Ge3≡Ge• dangling bond near the GeO2/Ge(110) interface, 0.9 Å into the Ge from interface 1, total charge 0, reaction: Ge• + H2 → Ge-H + H; r2SCAN+rVV10 (remark: one path at one site in one model; may include a change elsewhere in the stack; not checked against measurements); reaction energy at infinite separation of reactants and products: 1.51 eV
rutile tin(IV) oxide, Nb-on-Sn substitution complexed with a Zn-on-Sn substitution, charge 0, spin 1/2, about Cs symmetry, nucleus: Zn with 5 O at 2.00 to 2.27 Å, part of the defect, 2.27 Å from the atom with the most spin; DD-PBE0 on HSE06 geometries (remark: the isotropic part lacks core polarization); ⁶⁷Zn isotropic hyperfine interaction A_iso: -5.00 MHz; ⁶⁷Zn anisotropic hyperfine constant b (A∥ = a + 2b): -0.19 MHz
amorphous Ga-Zn-O with Ga:Zn = 1:1, Zn atom (bonded to 3 O; to 4 O without the defect; 2.38 Å from the defect) at an O vacancy (charge +2; the missing O was bonded to 1 Ga and 2 Zn; nearest metals Ga at 2.3 Å, Zn at 2.4 Å, Zn at 2.9 Å, Ga at 2.9 Å and Ga at 3.1 Å); r2SCAN (remark: not checked against measurements; a learned potential made the glass; without the cell's charged background, about 0.2 eV higher per unit of positive charge; with the core hole its sign may differ); initial-state Zn 1s core-level binding energy shift relative to the Zn average in the defect-free film: 0.82 eV; Zn 1s binding energy shift without final-state effects, relative to the same atom in the absence of the defect: 1.16 eV
gallium mononitride (GaN), Ca-on-Ga substitution complexed with a H interstitial, charge +1, spin 1/2, about C1 symmetry, nucleus: Ca with 4 N at 2.20 to 2.28 Å, part of the defect, 2.28 Å from the atom with the most spin; PBEsol on HSE06 geometries (remark: the isotropic part lacks core polarization); ⁴³Ca Fermi-contact hyperfine constant: -0.41 MHz; anisotropic ⁴³Ca hyperfine constant b (A∥ = a + 2b): -2.76 MHz
monoclinic gallium sesquioxide, C-on-O substitution complexed with a Ca-on-Ga substitution, charge 0, spin 1/2, on the O site with 3 Ga at a mean 1.91 Å and the Ga site with 6 O at a mean 2.00 Å, about C1 symmetry, nucleus: Ga with 3 O at 1.84 to 1.87 Å and 1 C at 1.95 Å, 1.95 Å from the atom with the most spin; HSE06 (remark: the isotropic part lacks core polarization); ⁶⁹Ga principal hyperfine coupling constant (smallest in magnitude): -88.5 MHz; ⁶⁹Ga principal hyperfine coupling constant (second largest in magnitude): -112 MHz; largest-magnitude principal value of the ⁶⁹Ga hyperfine tensor: -119 MHz
bare α-Al2O3(0001), Cl atom (bonded to Al of the surface) of intact adsorbed SiH3Cl, coverage 0.73 per nm²; r2SCAN ΔSCF on r2SCAN+rVV10 geometries (remark: not checked against measurements; partly dissociated, with a bond stretched by over 18%; at best metastable, as a reacted form is lower; a bond of the surface opens); Cl 2p3/2 binding energy shift relative to Cl bonded to Si in gas-phase SiH3Cl: -1.83 eV; Cl 2p3/2 CLS in the initial-state approximation, relative to Cl bonded to Si in isolated SiH3Cl molecules: -0.47 eV; core-hole screening part of the Cl 2p3/2 CLS relative to Cl bonded to Si in an isolated SiH3Cl molecule: -1.36 eV
Ti(0001) with 7.6 F/nm² on the terrace, etch step *TiF2 + *F → TiF3(g) (the Ti is an adatom, and takes F from the terrace), cell area 1.19 nm²; RPBE//r2SCAN+rVV10 (remark: not checked against measurements; a higher saddle may lie on the way; its electronic state is in doubt; r2SCAN+rVV10's magnetism here may be an artefact); kinetic barrier: 0.74 eV; ETS − E_products(ads): 0.18 eV
reaction Ru(CH2CHCHCH2)(PhEt)* + O* → Ru(CH2CHCHCH2)* + cyclo[C(CH2CH3)CH(O)CHCHCHCH]* on Ru(10-11), PhEt: ethylbenzene; harmonic transition-state theory on r2SCAN+rVV10//rev-vdW-DF2 (remark: the same calculation in rev-vdW-DF2 missed its lab check on barriers; an adsorbate's ring lies on the surface, and has nearly left its metal; a lower path, on which other bonds change too, may exist; further bonds break past the saddle); log10 k_fwd (s⁻¹ per site, unit coverages) at 200 °C: -28.4; log10 k_fwd (s⁻¹ per site, unit coverages) at 300 °C: -20.9; log10 k_fwd (s⁻¹ per site, unit coverages) at 400 °C: -15.6
cubic gold dialuminide (AuAl2) in Fm-3m, Li-on-Al substitution, chemical-potential range limited by precipitation of the pure elements or by vacancies forming spontaneously, without other compounds as competing phases; PBEsol on r2SCAN geometries (remark: not checked against measurements); solution energy of Li under Au-rich conditions, relative to bulk Li: -0.48 eV; solution energy of Li under Al-rich conditions, relative to bulk Li: 0.20 eV
H_i near the SiO2/4H-SiC(0001) and (000-1) interfaces (structure model 3), 4.7 Å into the 4H-SiC from interface 2, the C face, (000-1), of 4H-SiC against SiO2, bonded to 1 C at charge +1, bonded to 3 Si at charge -1; HISS (remark: one site in one model; shallow levels aren't counted); thermodynamically stable charge state with EF at the 4H-SiC valence band maximum: 1 e; stable charge q for a Fermi energy at the 4H-SiC conduction-band edge: -1 e
m-hafnium(IV) oxide, La-on-Hf substitution complexed with a W-on-Hf substitution, charge +2, spin 1/2, about C1 symmetry, nucleus: O with 1 O at 2.09 Å and 4 Hf at 2.19 to 2.56 Å, with the most spin; PBEsol on HSE06 geometries; a_iso(¹⁷O): -50.4 MHz; anisotropic part b of the ¹⁷O hyperfine interaction (A∥ = a_iso + 2b): -68.2 MHz; ¹⁷O quadrupolar coupling constant CQ: -5.93 MHz; Voronoi atomic spin population ρ: 0.432 electrons
SiHCl3(a) → SiCl3(a) + H(a) on Si-terminated TaSi2(10-12) predosed to a coverage of 6.5 I atoms/nm², A = 1.53 nm²; rev-vdW-DF2 (remark: this method missed its lab check on clean surfaces' barriers; the surface itself rearranges; an adsorbed state may be short-lived; the barrier may be too high, as the path starts above the reactants' lowest state; the layer rearranges into a higher form than its reference, and a lower one may exist; the search may have missed a lower arrangement of the layer); forward barrier Ea,fwd, referenced to the adsorbed reactant: 2.99 eV
amorphous In-Ga-Zn oxide (In:Ga:Zn = 5:1:3), O atom (bonded to 4 In; 3.57 Å from the defect) at an O vacancy (charge 0; the missing O was bonded to 4 In; nearest metals In at 1.8 Å, In at 1.9 Å, In at 1.9 Å, In at 3.6 Å and In at 3.7 Å); r2SCAN (remark: such values missed their lab check; a learned potential made the glass; the sign means little, as η is near 1); ¹⁷O NMR quadrupolar coupling parameter C_Q: 3.52 MHz; η (EFG): 0.98
amorphous In-Ga oxide (In:Ga = 2:1), O atom (bonded to 1 In and 2 Ga; 3.35 Å from the defect) at an O vacancy (charge 0; the missing O was bonded to 2 In and 1 Ga; nearest metals Ga at 1.7 Å, In at 1.9 Å, In at 2.4 Å, In at 3.0 Å and Ga at 3.1 Å); r2SCAN (remark: such values missed their lab check; a learned potential made the glass); ¹⁷O NMR quadrupolar coupling parameter C_Q: 5.00 MHz; η (EFG): 0.33
amorphous phase of In-Ga-Zn-O with 1:2:1 cation stoichiometry, O atom (bonded to 2 Ga and 1 Zn; 3.17 Å from the defect) at an O vacancy holding two H (charge +2; as one H on metal and a hydroxyl; the missing O was bonded to 1 In, 1 Ga and 1 Zn; nearest metals Zn at 1.9 Å, Ga at 2.1 Å, In at 2.9 Å, Ga at 3.3 Å and Ga at 3.3 Å); r2SCAN (remark: not checked against measurements; a learned potential made the glass; without the cell's charged background, about 0.2 eV higher per unit of positive charge; with the core hole its sign may differ); initial-state O 1s core-level binding energy shift relative to the O average in the defect-free film: 0.29 eV; O 1s binding energy shift without final-state effects, relative to the same atom in the absence of the defect: 0.15 eV
BCl3 precursor or reactant on an unpassivated β-Si3N4(10-10) surface, molecularly adsorbed at 0.76 per nm²; rev-vdW-DF2//r2SCAN+rVV10 (remark: not checked against measurements; at best metastable, as a reacted form is lower in r2SCAN+rVV10; a bond of the surface opens); E_ads (negative for stable adsorption): -1.07 eV